First-principles data

r²SCAN+rVV10 run on PtSSe (P3m1), Sn substituting for Pt, 1 in 9 finished: near-Fermi-level density of states (DOS, window half-width ≈ 0.4 eV) = 0.098 states/eV per atom
GFN1-xTB (tight binding) run on NbWSSe3 (P3m1, No. 156), substitutional arsenic on the sulfur site, 1/4 substitution finished: near-Fermi-level density of states (DOS, window half-width ≈ 0.4 eV) = 0.641 states/eV per atom
r²SCAN run on Be12Pt (I4/mmm, No. 139), neutral interstitial carbon atom, supercell of 52 atoms finished: near-Fermi-level density of states (DOS, window half-width ≈ 0.4 eV) = 0.156 states/eV per atom
PBE+D3(BJ) run on rocksalt tin arsenide (Fm-3m, No. 225), neutral tin-on-arsenic antisite, supercell of 32 atoms finished: near-Fermi-level density of states (DOS, window half-width ≈ 0.4 eV) = 0.378 states/eV per atom